Calculated properties

## As dangling bond (backed by one Al, one Ga and one In) near the interface of Al2O3 on As-terminated In0.5Ga0.5As(001), 0.8 Å into the In0.5Ga0.5As from interface 2, the lower As-terminated (001) face of In0.5Ga0.5As against Al2O3, Fermi level at the VBM of In0.5Ga0.5As, against H2 molecules
r2SCAN meta-GGA results
remark: one site in one model; the defect moves or rebonds away from this site; not checked against measurements
formation energy from the H-passivated site (charge +1): 0.08 eV

## threefold-coordinated Si atom (Si_3≡Si•) near the interface of HfO2/SiO2 on Si(001), 0.7 Å into the Si from interface 4, the lower (001) face of Si against SiO2, Fermi level at the VBM of Si, against H2 molecules
HISS results
remark: one site in one model; not checked against measurements
formation energy from the H-passivated site (charge +1): 1.11 eV
formation energy from the H-passivated site (charge 0): 1.11 eV
formation energy from the H-passivated site (charge -1): 2.22 eV

## a Si dangling bond (backed by three N) near the interface of Si3N4 on the polar faces of GaN, 5.1 Å into the amorphous Si3N4 from interface 2, the N face, (000-1), of GaN against Si3N4, Fermi level at the VBM of GaN, against H2 molecules
HISS results
remark: one site in one model; not checked against measurements
formation energy from the H-passivated site (charge +1): -0.09 eV
formation energy from the H-passivated site (charge 0): 1.83 eV
formation energy from the H-passivated site (charge -1): 5.31 eV

## Al2=O• dangling bond near the a-Al2O3/1L WSe2 interface, 1.3 Å into the amorphous Al2O3 from interface 1, Fermi level at the VBM of monolayer WSe2, against H2 molecules
HISS results
remark: one site in one model; not checked against measurements
formation energy from the H-passivated site (charge -1): 1.95 eV

## dangling bond on a Si atom back-bonded to two Si atoms and one Ge atom near the interface of nitrided SiO2 with Si0.75Ge0.25(110) pseudomorphically strained to Si, 0.7 Å into the Si0.75Ge0.25 from interface 1, Fermi level at the VBM of Si0.75Ge0.25, against H2 molecules
HSE06 hybrid DFT results
remark: one site in one model; not checked against measurements
formation energy from the H-passivated site (charge +1): 1.27 eV
formation energy from the H-passivated site (charge 0): 1.16 eV
formation energy from the H-passivated site (charge -1): 1.84 eV

## Ge dangling-bond center with three Ge-O back bonds near the interface of nitrided GeO2 on (001)-oriented Ge, a-GeO2, 5.1 Å from interface 1, EF at Ge VBM, chemical potential from the H2 molecule
r2SCAN meta-GGA results
remark: one site in one model; the defect moves or rebonds away from this site; not checked against measurements
formation energy from the H-passivated site (charge +1): 1.11 eV

## threefold-coordinated Si atom (O_3≡Si•) near the interface of SiO2 on Si(001) (model 4), a-SiO2, 3.3 Å from interface 1, EF at Si VBM, chemical potential from the H2 molecule
r2SCAN meta-GGA results
remark: one site in one model; not checked against measurements
formation energy from the H-passivated site (charge 0): 1.91 eV

## C dangling bond (backed by three Si, a C adatom on the hollow site) near the interface of SiO2 on the polar faces of 4H-SiC (model 3), 0.4 Å into the amorphous SiO2 from interface 1, the Si face, (0001), of 4H-SiC against SiO2, Fermi level at the VBM of 4H-SiC, against H2 molecules
HSE06 hybrid DFT results
remark: one site in one model; not checked against measurements
formation energy from the H-passivated site (charge +1): 2.30 eV
formation energy from the H-passivated site (charge 0): 2.46 eV
formation energy from the H-passivated site (charge -1): 4.59 eV

## near-interface N dangling bond back-bonded to two Si and one Al for Si3N4 on polar Al0.25Ga0.75N faces, 1.1 Å into the amorphous Si3N4 from interface 1, the metal face, (0001), of Al0.25Ga0.75N against Si3N4, Fermi level at the VBM of Al0.25Ga0.75N, against H2 molecules
r2SCAN meta-GGA results
remark: one site in one model; the carrier is trapped on other atoms nearby; not checked against measurements
formation energy from the H-passivated site (charge 0): 1.81 eV

## As dangling bond (backed by three Ga) near the interface of HfO2 on GaAs(110), 0.9 Å into the GaAs from interface 1, the upper (110) face of GaAs against HfO2, Fermi level at the VBM of GaAs, against H2 molecules
r2SCAN meta-GGA results
remark: one site in one model; not checked against measurements
formation energy from the H-passivated site (charge -1): -0.09 eV

## Hf2=O• dangling bond near the a-HfO2/1L WS2 interface, 1.2 Å into the amorphous HfO2 from interface 1, Fermi level at the VBM of monolayer WS2, against H2 molecules
HISS results
remark: one site in one model; not checked against measurements
formation energy from the H-passivated site (charge +1): 2.91 eV
formation energy from the H-passivated site (charge 0): 3.05 eV
formation energy from the H-passivated site (charge -1): 2.78 eV

## dangling bond on a Ga atom back-bonded to two As and one O, near the interface between Al2O3 and GaAs(001) terminated by Ga, 0.5 Å into the GaAs from interface 2, the lower cation-terminated (001) face of GaAs against Al2O3, Fermi level at the VBM of GaAs, against H2 molecules
HISS results
remark: one site in one model; not checked against measurements
formation energy from the H-passivated site (charge +1): 0.03 eV
formation energy from the H-passivated site (charge 0): 1.07 eV
formation energy from the H-passivated site (charge -1): 2.41 eV

## Si dangling bond (backed by three N) near the interface of SiO2 on Si3N4, 6.8 Å into the amorphous Si3N4 from interface 1, Fermi level at the VBM of amorphous Si3N4, against H2 molecules
HSE06 hybrid DFT results
remark: one site in one model; not checked against measurements
formation energy from the H-passivated site (charge +1): -2.15 eV

## N dangling bond (backed by three Al) near the interface of Al2O3 on Al0.25Ga0.75N(0001), in Al0.25Ga0.75N, 1.3 Å from interface 2 (Al2O3 on N-face Al0.25Ga0.75N(000-1)), EF at the Al0.25Ga0.75N VBM, referenced to molecular H2
HISS results
remark: one site in one model; not checked against measurements
formation energy from the H-passivated site (charge +1): 1.39 eV
formation energy from the H-passivated site (charge 0): 2.58 eV
formation energy from the H-passivated site (charge -1): 4.54 eV

## near-interface Ge dangling bond with two Si and one Ge back-bonds at SiO2 on strain-relaxed Si0.5Ge0.5(001), 0.9 Å into the Si0.5Ge0.5 from interface 1, Fermi level at the VBM of Si0.5Ge0.5, against H2 molecules
HSE06 hybrid DFT results
remark: one site in one model; not checked against measurements
formation energy from the H-passivated site (charge +1): 1.40 eV
formation energy from the H-passivated site (charge 0): 1.00 eV
formation energy from the H-passivated site (charge -1): 1.30 eV

## non-bridging O bonded to one Al near the a-Al2O3/1L MoS2 interface, 0.3 Å into the amorphous Al2O3 from interface 2, Fermi level at the VBM of monolayer MoS2, against H2 molecules
r2SCAN+rVV10 results
remark: one site in one model; includes a wider rearrangement of the stack; the carrier is trapped on other atoms nearby; not converged with the cell's size; not checked against measurements
formation energy from the H-passivated site (charge 0): 2.53 eV

## threefold-coordinated Ga atom with one dangling bond and three N neighbours, near the interface between HfO2 and GaN(0001), in GaN, 0.7 Å from interface 1 (HfO2 on Ga-face GaN(0001)), EF at the GaN VBM, referenced to molecular H2
HISS results
remark: one site in one model; not checked against measurements
formation energy from the H-passivated site (charge +1): -2.02 eV
formation energy from the H-passivated site (charge 0): 1.33 eV
formation energy from the H-passivated site (charge -1): 5.17 eV

## Hf2=O• dangling bond near the a-HfO2/1L WSe2 interface, 1.6 Å into the amorphous HfO2 from interface 1, Fermi level at the VBM of monolayer WSe2, against H2 molecules
HISS results
remark: one site in one model; not checked against measurements
formation energy from the H-passivated site (charge 0): 2.92 eV
formation energy from the H-passivated site (charge -1): 2.07 eV

## a Si dangling bond (backed by three Si) near the interface of HfO2 on Si(001), 0.6 Å into the Si from interface 1, the upper (001) face of Si against HfO2, Fermi level at the VBM of Si, against H2 molecules
r2SCAN meta-GGA results
remark: one site in one model; a nearby site is lower; a lower state of another sort isn't counted; not checked against measurements
formation energy from the H-passivated site (charge +1): 1.16 eV

## near-interface Si dangling bond (back bonds: 2 Si, 1 O) in Al2O3 on Si(001), 0.6 Å into the Si from interface 1, the upper (001) face of Si against Al2O3, Fermi level at the VBM of Si, against H2 molecules
r2SCAN meta-GGA results
remark: one site in one model; not checked against measurements
formation energy from the H-passivated site (charge +1): 0.77 eV
formation energy from the H-passivated site (charge 0): 1.10 eV
formation energy from the H-passivated site (charge -1): 1.76 eV

## non-bridging O bonded to one Hf near the a-HfO2/1L MoS2 interface, 2.0 Å into the amorphous HfO2 from interface 1, Fermi level at the VBM of monolayer MoS2, against H2 molecules
HISS results
remark: one site in one model; not checked against measurements
formation energy from the H-passivated site (charge +1): 2.04 eV
formation energy from the H-passivated site (charge 0): 3.07 eV
formation energy from the H-passivated site (charge -1): 4.07 eV

## near-interface Ga dangling bond with three N back-bonds at SiO2 on both polar faces of GaN, in GaN, 0.6 Å from interface 1 (SiO2 on Ga-face GaN(0001)), EF at the GaN VBM, referenced to molecular H2
HISS results
remark: one site in one model; not checked against measurements
formation energy from the H-passivated site (charge +1): -2.25 eV
formation energy from the H-passivated site (charge 0): 1.16 eV
formation energy from the H-passivated site (charge -1): 5.35 eV

## near-interface Ge dangling bond (back bonds: 2 Ge, 1 O) in Al2O3 on Ge(001), 0.2 Å into the Ge from interface 2, the lower (001) face of Ge against Al2O3, Fermi level at the VBM of Ge, against H2 molecules
r2SCAN meta-GGA results
remark: one site in one model; not checked against measurements
formation energy from the H-passivated site (charge +1): 0.52 eV
formation energy from the H-passivated site (charge 0): 0.57 eV
formation energy from the H-passivated site (charge -1): 0.51 eV

## Si(001)/Si2N2O interface, Si dangling bond (backed by three Si, a centre of the Pb family) near the interface, 0.9 Å into the Si from interface 1, Fermi level at the VBM of Si, against H2 molecules
HSE06 hybrid DFT results
remark: one site in one model; not checked against measurements
formation energy from the H-passivated site (charge +1): 0.84 eV
formation energy from the H-passivated site (charge 0): 0.97 eV
formation energy from the H-passivated site (charge -1): 2.07 eV